Task: estimate the HSE result for AgNiP (P4/nmm).
Answer: DOS within ~0.2 eV of E$_F$ 0.539 states/eV per atom